PtI → Pt + I (gas phase) by r2SCAN-D4//ωB97X-D3(BJ) (remark: not checked against measurements; includes a large, rough spin-orbit shift; a ground state's spin is unsure) → ΔE_diss(0 K) 2.60 eV
beta-Si3N4, oxygen atom occupying a nitrogen lattice site (O_{N}), ground-state configuration in each charge state by DFT (r2SCAN) (remark: not checked against measurements) → diagonal component of the isotropic elastic dipole tensor, P_11 = P_22 = P_33 (charge state +1, E_F at VBM, positive for lattice expansion) -1.8 eV
InGaZnO4 in the amorphous state, O atom (bonded to 2 Ga and 1 Zn; 3.69 Å from the defect) at an O vacancy holding one H (charge +1; as H on metal; the missing O was bonded to 3 In and 1 Zn; nearest metals In at 2.1 Å, In at 2.3 Å, In at 2.4 Å, Zn at 2.4 Å and Zn at 3.0 Å) by DFT (r2SCAN) (remark: not checked against measurements; a learned potential made the glass; without the cell's charged background, about 0.2 eV higher per unit of positive charge; with the core hole its sign may differ) → O 1s binding energy shift in the initial-state approximation, relative to the O mean in the pristine film -0.59 eV, initial-state contribution to the O 1s binding energy shift, referenced to the same atom with no defect present 0.00 eV
bare Ta(110), reaction BuSH → SBu* + H* (by S-H scission; BuSH = butanethiol), 1.23 nm² cell, gas at 10 Pa by transition-state theory on r2SCAN+rVV10 (remark: this method missed its lab check on sticking probabilities; an upper limit; no saddle was found) → lg of the reactive collision probability at the surface at 250 °C 0.0
gaseous Ir(CO)(PMe3), name: carbonyl(trimethylphosphine)iridium by ωB97M-V//ωB97X-D3(BJ) → energy of the relaxed cation relative to the cation at the neutral geometry -0.71 eV, E(anion//anion) − E(anion//neutral) -0.37 eV
Al–O bond cleavage in Al(OH)2(H2O)-OAl(OH)2(H2O) (a cluster model of Al2O3) by H2O2 in aqueous solution with the reagent's O–O bond left intact, 3 additional explicit waters, etchant concentration 1 mol/L, via initial coordination of the entering group to the metal by ωB97M-V/SMD//B3LYP-D4 (remark: this method missed its lab check; includes the metal's uptake of water; the metal may hold too few waters; forms with a further bridge, which can be much lower, were left out) → reactant complex (RC) electronic energy relative to infinitely separated reactants -81.6 kJ mol⁻¹, E_el(TS1, Al-O formation) − E_el(separated reactants) -66.0 kJ mol⁻¹, electronic energy of INT1 (scissile bond intact, new group other than water bound to the metal) relative to the isolated reactants -80.6 kJ mol⁻¹, electronic energy of the second transition state (hydrogen transfer) with respect to the isolated reactants -50.5 kJ mol⁻¹, electronic energy of the second reaction intermediate referenced to the free reactants (before bond cleavage, metal bearing a new non-water ligand) -79.7 kJ mol⁻¹, electronic energy of the third saddle point (Al-O breaking) relative to the separated-reactant limit -32.2 kJ mol⁻¹
V_O near the Al2O3/Si(001) interface, 3.8 Å inside the a-Al2O3 layer, measured from interface 2 at the lower Si (001) face, site with 3 Al neighbours by HISS (remark: one site in one model; a metastable level in HSE06; includes a wider rearrangement of the stack; not converged with the cell's size; an unsure charge correction; a lower structure may be missing; the same calculation in HSE06 missed its lab check) → +2/+1 trap level above the silicon valence band edge 0.99 eV
freestanding (100)-oriented nonpolar Pbcn ZrO2 thin film with a thickness of 6 cation layers, indices based on a 5.0 × 5.6 × 5.2 Å unit cell, +3% in-plane biaxial strain, no adsorbates by r2SCAN+rVV10 (remark: this method missed its lab check; the Pbcn crystal isn't quite a minimum) → interlayer relaxation between cation layers 1 and 2 relative to the bulk (numbered from the surface, averaged over both faces) -0.6 %, interlayer relaxation between cation layers 2 and 3 relative to the bulk (numbered from the surface, averaged over both faces) 0.1 %, interlayer relaxation between cation layers 3 and 4 relative to the bulk (numbered from the surface, averaged over both faces) -0.1 %
gas-phase dissociative electron attachment e⁻ + BMe2(OMe) → BMe2 + OCH3⁻ by ωB97M-V//ωB97X-D3(BJ) (remark: not checked against measurements) → thermochemical reaction threshold ΔE(0 K) 4.39 eV
non-crystalline HfO2 with 6.7 surface OH groups per square nanometer, reaction [C5HF6O2]* + HfCp(NMe2)3 → NMe2* + [C5HF6O2]Hf(C5H5)(NMe2)2* (HfCp(NMe2)3 = (cyclopentadienyl)tris(dimethylamido)hafnium) at a full inhibitor layer of hexafluoroacetylacetone (enol) (bound by Hhfac + OH* → C5HO2F6* + H2O; 2.5 per nm²), less one molecule per cell,, surface cell area 1.19 nm² by optB88-vdW//r2SCAN+rVV10 (remark: not checked against measurements; from a constrained structure, not a true saddle; one patch of a glass that a learned potential made; the reference layer relaxed to a lower form) → TS energy relative to separated reactants 0.75 eV, ΔE‡ (from the adsorbed state) 2.07 eV
Cu in Fm-3m, interstitial boron diffusion, path: the lowest for long-range travel by RPBE (remark: the same calculation in PBEsol missed its lab check) → migration volume ΔV_m = ∂E_m/∂P 1.9 Å^3, lowest slope of migration energy vs. tensile biaxial strain in the (111) plane among hop orientations -111 meV/%, biaxial strain sensitivity of the activation energy for migration, (111) plane, tension positive, signed maximum over orientations 73 meV/%, smallest signed change in migration barrier per unit tensile strain over all orientations, uniaxial stress along [100] -23 meV/%, upper limit over orientations of the slope of hopping barrier versus tensile strain, uniaxial loading along [100] 37 meV/%
w-ZnO, (0001)-oriented film at -2% epitaxial strain, biaxial, uniform switching through the hexagonal layered (h-BN-type) phase by DFT (r2SCAN) (remark: the same calculation in r2SCAN+rVV10 missed its lab check; real films switch at far lower fields) → forward intrinsic coercive field (maximum-slope estimate from the switching path) 40.5 MV/cm, ideal coercive field from the steepest point of the switching energy profile, backward 40.5 MV/cm
clean Ru(0001) surface, reaction Ru(tmm)(CO)3 → C7H5O3Ru* + H* (by C-H scission; Ru(tmm)(CO)3 = tricarbonyl(trimethylenemethane)ruthenium) at a full inhibitor layer of HCOOH (bound by HCOOH → CHO2* + ½ H2; 7.6 per nm²), 1.57 nm² supercell, gas pressure 10 Pa by transition-state theory on r2SCAN+rVV10 (remark: not checked against measurements; a higher saddle may lie on the way; an unconfirmed saddle; assumes that the H is carried off; the inhibitors move aside, over an unknown barrier; with estimated vibrations) → lg(r_net / s⁻¹) per site, competing pathways excluded, T = 150 °C -30.8, lg(r_net / s⁻¹) per site, competing pathways excluded, T = 250 °C -25.2, lg(r_net / s⁻¹) per site, competing pathways excluded, T = 350 °C -21.3
alpha-Al2O3, aluminum vacancy (V_{Al}), charge 0, spin 3/2, about C3 symmetry, nucleus: O with 3 Al at 1.76 to 1.86 Å, 2.81 Å from the atom with the most spin, mean of 3 alike by r2SCAN on HSE06 geometries (remark: the ground state is unsure; in a test radical the isotropic part was over 25% off the all-electron value) → ¹⁷O isotropic hyperfine coupling constant -2.84 MHz, ¹⁷O axial hyperfine parameter b with A∥ = a + 2b -3.81 MHz
H-terminated Si(110) (except at the reaction site), reaction GeH3SiH3(g) → GeH3* + SiH3* (dissociative adsorption) at two bonded surface atoms (bare Si and bare Si), cell area 1.25 nm² by HSE06-D3(BJ)//r2SCAN+rVV10 with a ωB97M-V cluster correction (remark: not checked against measurements) → E_ads before reaction (negative = bound) -0.62 eV, reaction energy relative to the separated reactants -2.67 eV
an isolated pair of neutral Sr and W atoms, lowest electronic state found, relative to the separate atoms by scalar-relativistic PBE0 (remark: not checked against measurements) → pair potential V(r) at r = 0.8 Å 585.6 eV, pair potential V(r) at r = 0.9 Å 362.3 eV, pair potential V(r) at r = 1 Å 227.4 eV
Nb substituting for W in an isolated 2H-WS2 monolayer biaxially compressed by 2% by rev-vdW-DF2 (remark: depends on the cell's size; a carrier spreads over the cell; not checked against measurements) → charge-neutral formation energy with respect to bcc niobium and bcc tungsten -0.34 eV
a free-standing (111) film of 5 cation layers cut from polar orthorhombic (Pca21) Hf0.5Zr0.5O2, polar axis c, Hf and Zr in alternate planes, with 1 × (O added as a peroxide) on each face per 45 Å² cell by one-shot HSE06 on r2SCAN+rVV10 orbitals and geometries (remark: not checked against measurements; the k-mesh can miss a band edge) → electron affinity from the bulk CBM at the positive polar surface 1.48 eV, electron affinity of the P− face measured from the bulk E_C 3.37 eV
product complex of the gas-phase protolysis Cu(dmap)2 + HCl → Cu(dmap)Cl + Hdmap, doublet; Hdmap: 1-dimethylamino-2-propanol, dmap: 1-dimethylamino-2-propoxide by ωB97M-V//ωB97X-D3(BJ) (remark: not checked against measurements) → relative enthalpy ΔH at 298 K (isolated reactants taken as zero) -120.7 kJ mol⁻¹
(Ga, P) co-doped rutile TiO2 with 1 Ga and 1 P on Ti sites in 8 formula units, T = 0 K, single domain, strain fixed at the zero-stress geometry, most favorable configuration found, SG Cm, ideal rutile cell axes, a ≤ b by r2SCAN+rVV10 with PBEsol's Born charges and ε∞ (remark: this method missed its lab check; a very soft mode makes the permittivity uncertain along one axis; functionals give different space groups; the cell is polar, so this may be a frozen ferroelectric's response; undoped rutile TiO2 comes out much too soft) → mean zero-frequency dielectric permittivity ε(0) 103, a-axis static dielectric constant 120, static dielectric constant along b 120, static dielectric constant along c 66.8
host O atom near the interface of a-Al2O3 on a-InGaZnO4, 0.4 Å into the amorphous Al2O3 from interface 2, total charge +1, reaction: O-H → H on another O, sought towards the channel's middle by hybrid DFT (HSE06) (remark: one path at one site in one model; the start is hardly a minimum; not checked against measurements) → forward reaction barrier 0.02 eV, reaction energy, ΔE -0.86 eV
CdS in P63mc, Fe substituting for Cd at the I2 intrinsic stacking fault on (0001), net charge +1 e by DFT (r2SCAN) → m_Fe at the fault-plane nearest site 3.81 Bohr magnetons, m_Fe away from the fault (bulk-like site) 3.82 Bohr magnetons
4H-SiC in P63mc, Mg on Si's site, 4H polytype, charge +1, spin 3/2, on the quasi-cubic site of Si, about C3v symmetry, nucleus: C with 4 Si at 1.88 to 1.90 Å, 2.93 Å from the atom with the most spin, mean of 3 alike by hybrid DFT (HSE06) → isotropic ¹³C hyperfine coupling constant 3.95 MHz, b(¹³C) (where A∥ = a + 2b) 1.94 MHz, ∫(ρ↑ − ρ↓) dV over the atom's Voronoi cell 0.051 electrons, l = 0 projected spin population in the atom's PAW sphere 0.003 electrons, p-orbital spin population in the atom's PAW sphere 0.031 electrons
isolated neutral Be–F diatomic system, lowest-energy electronic solution found, head-on encounter, energy as E_CM by scalar-relativistic MP2 (remark: not checked against measurements) → classical turning point at 1 eV 0.959 Å, classical turning point at 3 eV 0.927 Å, classical turning point at 10 eV 0.847 Å, classical turning point at 30 eV 0.724 Å, classical turning point at 100 eV 0.537 Å, classical turning point at 300 eV 0.3342 Å